DFT results

Task: estimate the optB88-vdW//rev-vdW-DF2 result for the decomposition of surface-bound AlH₂Cl to surface-bound AlH₂ and chlorine adatom on Mo(110) (remark: the same calculation in rev-vdW-DF2 missed its lab check; no saddle, as the path falls straight to the products).
Answer: activation energy along the proposed path, from the adsorbed reactant 0.01 eV and apparent activation energy along the proposed path, relative to the reactant in the gas phase -3.00 eV